Calculations on a Li–Ge defect pair (Li_Ga–Ge_Ga) in wurtzite GaN (charge -1, Cs symmetry, local vibrational mode: the 8th highest of 8, in a phonon gap) with r2SCAN (remark: its lab check passed, but had no case like this) yield an isotope shift of the harmonic wavenumber (⁶Li in place of ⁷Li at the defect's Li) of 8.6 cm-1 and an isotope shift of the harmonic wavenumber (¹⁵N in place of ¹⁴N at an N 2.02 Å from the defect's Li) of -3.3 cm-1. With r2SCAN, we obtain for a N–Mg defect pair (N_O–Mg_Hf) in monoclinic HfO2 (charge +2, at a 3-fold site of O, C1 symmetry, local vibrational mode: the highest of 2, mainly a stretch of O-N) (remark: its lab check passed, but had no case like this) an isotope shift of the harmonic wavenumber (¹⁵N in place of ¹⁴N at the defect's N) of -20.7 cm-1 and an isotope shift of the harmonic wavenumber (¹⁸O in place of ¹⁶O at an O 1.32 Å from the defect's N) of -25.1 cm-1. Calculations on a Ca–C defect pair (Ca_Al–C_O) in alpha-Al2O3 (charge +1, C1 symmetry, local vibrational mode: the 2nd highest of 2) with r2SCAN (remark: its lab check passed, but had no case like this) yield an isotope shift of the harmonic wavenumber (¹³C in place of ¹²C at the defect's C) of -18.1 cm-1 and an isotope shift of the harmonic wavenumber (¹⁸O in place of ¹⁶O at an O 1.50 Å from the defect's C) of -11.7 cm-1. Calculations on an O–Ga defect pair (O_i–Ga_In) in bixbyite In2O3 (charge 0, C1 symmetry, local vibrational mode: the only one, mainly a stretch of O-O) with r2SCAN (remark: its lab check passed, but had no case like this) yield an isotope shift of the harmonic wavenumber (¹⁸O in place of ¹⁶O at the defect's O) of -25.9 cm-1 and an isotope shift of the harmonic wavenumber (¹⁸O in place of ¹⁶O at an O 1.49 Å from the defect's O) of -24.7 cm-1.